First-principles data

[r²SCAN ΔSCF on r²SCAN+rVV10 geometries] β-Si₃N₄ (0001) with surface densities of 6.0 nm⁻² for NH₂ and 6.0 nm⁻² for NH, surface N atom (bonded to H and Si, and to Ir of the adsorbate; accepting an H bond from N; 0.2 Å above the adsorbate-free surface's top heavy atom) beside the adsorbed product of the step N-H* + Ir(acac)3 → N-Ir(acac)2* + Hacac, θ = 0.67 nm⁻² (remark: its lab check passed, but had no case like this; the product may have lower forms): N 1s core-electron binding energy (CEBE) from the adsorbate-free substrate's vacuum level on a scale anchored to one measured line = 400.25 eV, N 1s core-level shift with respect to the substrate line = -0.17 eV, initial-state contribution to the N 1s core-level shift relative to the substrate peak = -0.08 eV, final-state contribution to the N 1s core-level shift relative to the substrate peak = -0.09 eV
[HSE06 on r²SCAN geometries] a-InGaZnO (In:Ga:Zn = 2:1:3), O atom (bonded to 1 In, 1 Ga and 2 Zn; 2.58 Å from the defect) at interstitial H (charge -1; as H on metal; nearest metals Zn at 1.6 Å, Zn at 1.9 Å, Zn at 2.8 Å, Zn at 3.0 Å and In at 3.1 Å) (remark: such values missed their lab check; a learned potential made the glass; the structure isn't a minimum in HSE06; usually not the lowest form at this charge): ¹⁷O QCC (C_Q) = 2.52 MHz